Simulation summary

W2Mo2Se5Te3 (P3m1) by optB88-vdW (remark: doubtful: the gap is so narrow that the bands may be inverted) -> hole conductivity effective mass (directional harmonic mean) 1.035 m_e